{"compound": "trigonal As2KLiZn2", "space_group": "P-3m1", "method": "r²SCAN", "highest vibration at Γ, without the longitudinal shift [cm⁻¹]": 292, "frequency of the strongest Raman line [cm⁻¹]": 227, "scattering efficiency of the strongest Raman line above 50 cm⁻¹ [10⁻⁹ per cm and steradian]": 2606.3, "scattering efficiency of all the Raman lines above 50 cm⁻¹, longitudinal ones aside [10⁻⁹ per cm and steradian]": 4321.5, "share of the strongest Raman line in the spectrum's area [%]": 60}
{"compound": "monoclinic H2Na2O", "space_group": "P2_1/m", "method": "r2SCAN+rVV10", "magnetic moment [μB per atom]": 0.00}
{"compound": "rock-salt tin monophosphide", "method": "r²SCAN", "formation energy [eV per atom]": 0.00}
{"compound": "NaAlSeS", "space_group": "C2/c", "method": "r²SCAN", "volume [Å³ per atom]": 23.3}